Simulation summary

formula & case & functional & remark & overall energy barrier including desorption (largest rise from any state to a subsequent one) [eV] \\
\hline
(101)-oriented alpha-cristobalite SiO2 with a silanol number of 4.9 OH/nm2 (all single silanols) & reaction O-SiH(NMe2)2* + OH → O-SiH(NMe2)(NMeCH2)* + H2O (hydrogen abstraction by a radical; following O-H* + SiH(NMe2)3 → O-SiH(NMe2)2* + HNMe2; the grafted Si is bonded to one O of the surface), 1.63 nm² surface cell & RPBE//r2SCAN+rVV10 & not checked against measurements; no saddle was found; the barrier from the intact adsorbed state is unknown & 0.39 \\